According to r2SCAN+rVV10, a film of cubic ScAl$_{3}$(110) on monoclinic TiS$_{3}$(001) has a shortest distance across the interface of 2.23 Å and an interfacial dipole energy of -1.39 eV.